First-principles data

With G0W0 from r2SCAN (with r2SCAN's spin-orbit coupling added), we obtain for ZnAl$_2$GeN$_4$ in I$\bar{4}$2m, tetragonal a computed min. direct gap (G0W0, incl. SOC) of 4.67 eV and a computed difference between the direct and fundamental band gaps (G0W0+SOC) of 0.02 eV.
Calculations on monoclinic lanthanum tantalate with HSE06 yield a computed E$_{gap}$ of 5.12 eV.
With r²SCAN, we obtain for SrGaN in P4/nmm, tetragonal a magnetization M of 0.00 μ_B/atom.
Calculations on Sc2TaCo3 in Cmmm with r2SCAN+rVV10 yield a plasma frequency for light polarized along a of 3.70 eV, a plasma frequency ω$_p$ along b of 2.85 eV, a plasma frequency ω$_p$ along c of 4.28 eV and a largest principal value of the plasma frequency tensor of 4.28 eV.
Calculations on Zr$_8$C$_3$N$_2$ in C2/m, monoclinic with r²SCAN yield a magnetization M of 0.00 μ_B/atom.
Calculations on MgMnP$_2$O$_7$ in C2, monoclinic with r2SCAN+U yield a formation energy per atom of -2.67 eV atom⁻¹.
With r²SCAN, we obtain for the Sc$_5$Si$_3$(10$\bar{1}$0) surface in P6$_3$/mcm, hexagonal a specific surface energy of 1.63 J/m^2.
Calculations on the (10-12) surface of Sc3Cu2Ga in P-3m1 with r²SCAN yield a specific surface energy of 1.40 J/m^2.
Calculations on Na$_3$InS$_3$ in C2/c, monoclinic with r²SCAN yield a shear modulus G of 12 GPa and a Young's modulus E of 31 GPa.
With HSE06, we obtain for MgSc2O4 in Fd-3m a lattice contribution to the thermal conductivity at 300 K, maximum over all directions (Boltzmann transport, HSE06) of 23.16 W/(m·K).
Calculations on LiCaN in Pnma, orthorhombic with derived from AMSET without the carriers' screening of phonons (r2SCAN's bands fitted to HSE06's, with spin-orbit coupling), and from the phonons' Boltzmann equation (r2SCAN) yield a maximum p-type thermoelectric figure of merit at 900 K (κ$_L$ scaled from 300 K) of 0.090.
With r2SCAN, for the best-conducting or the mean polarisation, we obtain for LiY$_6$Ni$_2$ in Immm, orthorhombic (remark: above a zero of ε1 at 0.38 eV that is too damped to count) a lowest plasmon energy ħω_p (highest-conductivity or averaged polarization) of 12.19 eV.
Calculations on CuZn$_2$AlTe$_4$ in I$\bar{4}$2m, tetragonal (temperature: 300, mass of: Al, mass: 67.2) with Boltzmann equation in the hybrid HSE06, with Al's mass set to 67.2 yield a proportion of lattice thermal conductivity due to interband phonon tunnelling at 300 K (Boltzmann transport, HSE06, modified mass for one element) of 1.14 %, a relative contribution of four-phonon processes to the scattering of heat-carrying modes at 300 K, from the HSE06 Boltzmann transport equation with the atomic mass of one element modified of 15.4 %, a κ$_L$-weighted median phonon MFP at 300 K (HSE06 BTE, one element's atomic mass modified) of 197.3 nm, an a-axis lattice thermal conductivity at 300 K (BTE, HSE06, atomic mass of one element modified) of 10.30 W/(m·K), a κ$_{ph}$,b (300 K, HSE06 BTE, modified mass for one atomic species) of 10.30 W/(m·K) and a lattice thermal conductivity along the c axis at 300 K (BTE, HSE06) with the atomic mass of one element altered of 10.70 W/(m·K).
With r²SCAN, we obtain for Pt5B2 in C2/c an average volume per atom of 13.0 A^3/atom.
Calculations on ordered In$_{0.5}$Ga$_{0.5}$As$_{0.5}$P$_{0.5}$ in R3m, rhombohedral with r2SCAN+rVV10 yield a r2SCAN-BTE κ$_l$ ∥ a at 300 K of 22.57 W/(m·K), a BTE-calculated b-direction phonon thermal conductivity κ$_{ph}$ at 300 K in r2SCAN of 22.57 W/(m·K), a c-axis phonon thermal conductivity κ$_{ph}$ at T = 300 K (Boltzmann transport equation, r²SCAN meta-GGA) of 20.34 W/(m·K), a thermal-conductivity-weighted median phonon mean free path at 300 K from r2SCAN BTE calculations of 238.6 nm, an average lattice thermal conductivity κ$_L$ at 300 K without isotope scattering (Boltzmann transport equation, r2SCAN) of 22.01 W/(m·K) and a four-phonon (4ph) share of scattering among the phonons responsible for heat transport at 300 K from the Peierls–Boltzmann equation in r2SCAN of 14.3 %.
With r²SCAN, we obtain for the sodium orthoplumbate(10$\bar{1}$) surface in P$\bar{1}$, triclinic a specific surface energy of 0.59 J/m^2.
With isotropic Eliashberg theory in r2SCAN, we obtain for Rh$_5$B$_2$ in C2/c, monoclinic a r2SCAN superconducting transition temperature from isotropic Eliashberg theory of 2.7 K.
With r²SCAN, we obtain for Y4Ni2InSi4 in C2/m an average volume per atom of 19.0 A^3/atom.
With Boltzmann equation in r2SCAN+rVV10, we obtain for ordered Hg$_{0.125}$Cd$_{0.875}$Te in F$\bar{4}$3m, cubic a κ$_L$,max/κ$_L$,min at 300 K (r2SCAN, BTE) of 1.00, a lowest directional κ$_L$ at 300 K (r2SCAN, phonon BTE) of 1.79 W/(m·K), an average phonon linewidth-to-frequency ratio at 300 K from the Boltzmann transport equation with r2SCAN of 3.42 % and a r2SCAN BTE lattice thermal conductivity at 300 K, averaged over x, y and z of 1.79 W/(m·K).
With r2SCAN with the coupling to phonons, we obtain for ScHf$_6$N$_8$ in Fm$\bar{3}$m, cubic an electronic heat capacity coefficient γ$_{el}$ (r2SCAN functional) of 6.55 mJ/(mol K²).
Calculations on Li$_2$ZnSiSe$_4$ in I$\bar{4}$, tetragonal with r2SCANh yield an average volume per atom of 22.6 A^3/atom.
With r²SCAN, we obtain for the ordered Ga$_{0.5}$Al$_{0.5}$P(100) surface in P$\bar{4}$m2, tetragonal a specific surface energy of 0.98 J/m^2.
With r2SCAN+rVV10, we obtain for Y$_2$GeO$_2$ in I4/mmm, tetragonal a bulk modulus K of 74 GPa.
Calculations on AcMg$_9$Ag$_2$ in I4$_1$/amd, tetragonal with r²SCAN yield a magnetization M of 0.00 μ_B/atom.